r²SCAN shifted to the HSE06 gap predicts that orthorhombic LiCuUS3 (Cmcm) has a calculated onset above band gap of 0.36 eV, an onset of direct absorption at 10 per μm of 2.62 eV, a direct absorption at 589 nm of 0.00 per μm and an efficiency of an ideal solar cell 0.5 μm thick by direct absorption of 11.4 %. r²SCAN+rVV10 shifted to the HSE06 gap predicts that triclinic C14H14N4O6 (P-1) has a calculated onset above band gap of 0.10 eV, an onset of direct absorption at 10 per μm of 3.71 eV, a direct absorption at 589 nm of 0.00 per μm and an efficiency of an ideal solar cell 0.5 μm thick by direct absorption of 6.8 %. r²SCAN+rVV10 shifted to the HSE06 gap gives monoclinic C14H10ClN3Pd (C2/c) a calculated onset above band gap of 0.03 eV, an onset of direct absorption at 10 per μm of 2.71 eV, a direct absorption at 589 nm of 0.00 per μm and an efficiency of an ideal solar cell 0.5 μm thick by direct absorption of 8.9 %. r²SCAN shifted to the HSE06 gap + spin-orbit coupling predicts that Na2Mg2BiP (P4mm) has a calculated onset above band gap of 0.60 eV, an onset of direct absorption at 10 per μm of 2.25 eV, a direct absorption at 589 nm of 7.5 per μm and an efficiency of an ideal solar cell 0.5 μm thick by direct absorption of 12.6 %. r²SCAN+U shifted to the HSE06 gap gives CaTi3(BO3)4 (C2) a calculated onset above band gap of 0.00 eV, an onset of direct absorption at 10 per μm of 1.62 eV, a direct absorption at 589 nm of 0.00 per μm and an efficiency of an ideal solar cell 0.5 μm thick by direct absorption of 10.7 %. r²SCAN shifted to the HSE06 gap + spin-orbit coupling gives monoclinic Cs2Au2Hg (C2/c) a calculated onset above band gap of 0.50 eV, an onset of direct absorption at 10 per μm of 0.99 eV, a direct absorption at 589 nm of 46 per μm and an efficiency of an ideal solar cell 0.5 μm thick by direct absorption of 0.2 %. r²SCAN+rVV10 shifted to the HSE06 gap gives Bi4SnS7 (P-3m1) a calculated onset above band gap of 0.37 eV, an onset of direct absorption at 10 per μm of 1.90 eV, a direct absorption at 589 nm of 15 per μm and an efficiency of an ideal solar cell 0.5 μm thick by direct absorption of 23.9 %. r²SCAN+rVV10 shifted to the HSE06 gap gives monoclinic SrCaCe2As4 (P2/m) a calculated onset above band gap of 0.13 eV, an onset of direct absorption at 10 per μm of 1.40 eV, a direct absorption at 589 nm of 52 per μm and an efficiency of an ideal solar cell 0.5 μm thick by direct absorption of 28.9 %.